Simulation summary

Ag3In2BiO6 (C2/m), Al substituting for In, 1 in 6 by PET-MAD-S 1.6 (machine-learned potential) -> substitution energy -3.2 eV
Al₃As₂Sb (Imm2, orthorhombic), silicon incorporated on the antimony sublattice (Si_{Sb}), 1 in 5 by DFT-PBEsol -> substitution energy 1.2 eV
Al₂Ga₄As₅Sb (Pm, monoclinic), germanium incorporated on the antimony sublattice (Ge_{Sb}), 1 in 4 by DFT-r2SCAN (remark: doubtful) -> substitution energy 0.8 eV
Si₂N₂O (Cmc2₁, orthorhombic), aluminum incorporated on the silicon sublattice (Al_{Si}), 1 in 12 by PET-OMat-S (machine-learned potential) -> substitution energy 0.6 eV
Ni3IrSi4 (Pm), As substituting for Si (site 4 of 4), 1 in 16 by DFT-r2SCAN (remark: doubtful: it includes the strain energy of another functional's geometry) -> substitution energy 0.7 eV
Sn3S2Se4 (Cm), I substituting for S (site 1 of 2), 1 in 6 by PBE+D3(BJ) -> substitution energy 0.1 eV
tetragonal WSi2 (I4/mmm), Sn substituting for Si, 1 in 18 by MACE-MPA-0 (machine-learned potential) -> substitution energy 2.5 eV
ZnMgO₂ (Amm2, orthorhombic), aluminum incorporated on the zinc sublattice (Al_{Zn}) (site 3 of 3), 1 in 6 by PBEsol+D3(BJ) (remark: doubtful: it includes the strain energy of another functional's geometry) -> substitution energy -1.3 eV